Computed values

When orthorhombic Sn2Au2CuAg (Immm, No. 71) is calculated with SCAN, the electronic density of states near the Fermi level (within about 0.2 eV) is 0.307 states/eV per atom.

When RuPd3Ge2Si2 (P4mm) (-0.75% biaxial strain in the (001) plane) is calculated with MS0, the electronic density of states near the Fermi level (within about 0.2 eV) is 0.192 states/eV per atom, the electron spin polarization in an energy window around EF is 17.71 % and the maximum site-projected spin moment is 0.560 Bohr magnetons.